{"formula": "HfTiCl4", "sg": "Pmmn", "xc": "r²SCAN+D4", "calculated band gap [eV]": 0.91}
{"formula": "Li₂Ni₂CoO₅", "sg": "C2/m", "xc": "r²SCAN+U", "calculated band gap [eV]": 0.00}
{"formula": "MgF₂", "sg": "I4₁/amd", "xc": "DFT-HSE06", "calculated band gap [eV]": 9.52, "experiment": "MgF2 (P42/mnm): band gap = 12.0 eV"}
{"formula": "Li₂BeSiO₄", "sg": "Pc", "xc": "DFT-HSE06", "calculated band gap [eV]": 8.04}